DFT results

Formula & Symmetry & Theory & Result & lab value \\
\hline
sodium hexafluoroarsenate & P312 & DFT-r2SCAN & cell volume per atom 13.3 Å³ per atom & - \\
silver indium telluride & P$\bar{4}$m2 & DFT-r2SCAN & r2SCAN-calculated ε$_{inf}$ 10.40 & AgInTe2 (I-42d): electronic permittivity 11.9 (298 K) \\
Li1 Mg2 Pt3 Sb3 & P3m1 & DFT-r2SCAN & net magnetization 0.00 μB/atom & - \\
Ga2 O6 Sn1 Sr1 & R$\bar{3}$ & DFT-HSE06 & calculated band-gap energy 4.91 eV & - \\